Compound, Symmetry, Theory, ρλ figure of merit along the worst transport axis [×10⁻¹⁶ Ω m²]
Ti2Si, Pnma, r2SCAN, 30.0